Benchmark for Tm2CdS4 thiospinel

Lattice constant a: calculated: rev-vdW-DF2 11.1 Å; HSEsol 11.01 Å; DFT (r2SCAN) 11.11 Å; revPBE 11.27 Å; DFT (LDA) 10.9 Å; hybrid DFT (HSE06) 11.13 Å; DFT (PBE) 11.18 Å; OFR2 11.04 Å; optB88-vdW 11.14 Å; optB86b-vdW 11.09 Å; AM05 11.04 Å; PBE0 11.12 Å; revTPSS 11.13 Å; vdW-DF2 11.4 Å | experiment: 11.1 Å (spinel)
Band gap: calculated: DFT (LDA) 0.00 eV; r2SCAN+U, with Tm³⁺ and U = 5 eV, on the r2SCAN structure 1.54 eV | experiment: 2.4 eV (optical gap, spinel, approximate, optical absorption)
Density: calculated: r2SCAN+D4 5.66 g/cm³; DFT (r2SCAN) 5.6 g/cm³; DFT (LDA) 5.896 g/cm³ | experiment: 5.64 g/cm³ (spinel, X-ray density)